PdSiP2 in Ima2, no. 46 was studied in MACE-MPA-0 (machine-learned potential), where its atomic volume equals 18 Å^3/atom. Within SevenNet-0 (machine-learned potential), ordered Cd0.5Hg0.25Zn0.25S in Cm, no. 8 is found to have an atomic volume of 25 Å^3/atom. Within r2SCAN+D3(BJ), As5P3 in P1 (P1 order with 75% unlike pairs) is found to have an atomic volume of 22 Å^3/atom. IrNi6Cu5 in Immm, no. 71 was studied in DFT-PBEsol, where its net magnetization equals 0.1 μ_B/atom. Within PET-MAD-S 1.6+D3(BJ) (machine-learned potential), As2S2Se in R-3m is found to have an E_f of -0.1 eV atom⁻¹. ordered AlZrTe0.5Se0.5 in P4mm, no. 99 (+2% isotropic strain within the (110) plane) was studied in OFR2, where its R at 589 nm equals 57.48 %, its optical extinction coefficient at a wavelength of 589 nm equals 3.423, its refractive index n (λ = 193 nm) equals 1.197 and its optical extinction coefficient at a wavelength of 193 nm equals 2.442. In4SnSe8 in R3m, no. 160 was studied in r2SCAN-L, where its average DOS within approximately ±0.4 eV of the Fermi level equals 0.420 states/eV per atom. Mg2LaZnP3 in P6_3/mmc, no. 194 was studied in v2-sregTM, where its harmonic mean of the directional hole effective masses equals 0.284 m_e. Within DFT-PBEsol, Hf3Ga2 in P4/mbm, no. 127 (+1% isotropic strain within the (001) plane) is found to have an atomic volume of 19 Å^3/atom. Within DFT-r2SCAN, CuIn4 in Im-3m, no. 229 is found to have an average DOS within approximately ±0.2 eV of the Fermi level of 0.382 states/eV per atom. AuCu3Sn4 in P-3m1, no. 164 (uniaxially strained by +0.5% along [11-20]) was studied in DFT-r2SCAN, where its average DOS within approximately ±0.2 eV of the Fermi level equals 0.312 states/eV per atom, its E_strained − E_unstrained equals 0.047 meV atom⁻¹ and its longitudinal stress in uniaxial tension (+) or compression (−) equals 0.266 GPa. Within DFT-PBEsol, Na2YScTe4 in P2/m, no. 10 is found to have a ρ of 4.873 g cm⁻³, an average nearest-neighbor distance of 3.017 Å, an a of 7.394 Å, a unit cell dimension b of 4.270 Å, a unit-cell parameter c of 7.845 Å and a β angle of the conventional unit cell of 108.3 deg. CoNi3GeSi3 in R3, no. 146 (+1.5% isotropic strain within the (0001) plane) was studied in r2SCAN+rVV10, where its atomic volume equals 11 Å^3/atom. LaPd2 in Fd-3m, no. 227 was studied in DFT-PBEsol (remark: doubtful: two programs disagree under PBEsol), where its atomic volume equals 19 Å^3/atom. Within LAK, MgLaNi2Al2 in P-3m1, no. 164 is found to have an average DOS within approximately ±0.2 eV of the Fermi level of 0.603 states/eV per atom. Within SCAN, K2O in R-3m, no. 166 (lattice fixed to that of Tl2O) (remark: doubtful: the gap is so narrow that the bands may be crossed or inverted) is found to have a computed minimum vertical band gap of 0.045 eV. Within WC, rhombohedral LaCuO3 is found to have an average DOS within approximately ±0.2 eV of the Fermi level of 0.268 states/eV per atom. Na3CrH6 in C2/m, no. 12 was studied in PBEsol+SOC, where its largest on-site spin moment equals 2.824 μ_B and its largest magnitude of the atomic orbital moment μL equals 0.015 μ_B. BaBi in P-6m2, no. 187 was studied in PET-MAD-S 1.6 (machine-learned potential) (remark: doubtful), where its atomic volume equals 45 Å^3/atom. Sr4In2N in I41/amd was studied in SOGGA, where its computed bandgap equals 0.0 eV. Within DFT (LDA), YNi2P2 in Fddd, no. 70 (lattice fixed to that of YNi2B2) is found to have an average DOS within approximately ±0.2 eV of the Fermi level of 0.385 states/eV per atom. Zr2Rh4NiIr in Cmmm, no. 65 was studied in vdW-DF-C09, where its average DOS within approximately ±0.2 eV of the Fermi level equals 0.871 states/eV per atom. C5H4N2O3Se2 in P-1 was studied in HSE06+D3 (remark: doubtful), where its harmonic mean of the directional hole effective masses equals 2.983 m_e. Within optPBE-vdW, C3Te2 in Cmce (at 4 GPa) is found to have an atomic volume of 18 Å^3/atom. B2Al5P7 in R3m, no. 160 (external pressure of 6 GPa) was studied in DFT-r2SCAN, where its harmonic mean of the directional hole effective masses equals 0.395 m_e. MgC2 in P42/mnm (-0.8% biaxial strain in the (001) plane) was studied in DFT (LDA), where its median optical transition energy equals 6.338 eV, its E_strained − E_unstrained equals 1.351 meV atom⁻¹ and its average of the two in-plane principal stresses (tension taken as positive) equals -2.158 GPa. Within OFR2, Co2NiGa3 in P4/mmm, no. 123 (-1.5% isotropic strain within the (001) plane) is found to have an average DOS within approximately ±0.2 eV of the Fermi level of 0.403 states/eV per atom, an E_strained − E_unstrained of 0.892 meV atom⁻¹ and an average of the two in-plane principal stresses (tension taken as positive) of -1.084 GPa. Within SevenNet-l3i5 (machine-learned potential), Bi2TeO6 in Aea2, no. 41 ((001) in-plane biaxial strain of +1.5%, no out-of-plane cell relaxation) is found to have an E_strained − E_unstrained of 4.535 meV atom⁻¹ and an average of the two in-plane principal stresses (tension taken as positive) of 3.313 GPa. RbTlSc2Se4 in P-6m2, no. 187 was studied in GAM, where its E_f equals -1.1 eV atom⁻¹. Within DFT (LDA), Cs2PtTeO6 in P-3m1, no. 164 is found to have an E_f of -1.5 eV atom⁻¹. Fe7GaAl4 in P-3m1, no. 164 was studied in MACE-MPA-0 (machine-learned potential), where its atomic volume equals 12 Å^3/atom. Mn3CuAl4 in Pmmm, no. 47 was studied in MS-B86bl, where its average DOS within approximately ±0.2 eV of the Fermi level equals 0.597 states/eV per atom, its DOS spin polarization near EF equals -42.09 % and its largest on-site spin moment equals 2.314 μ_B.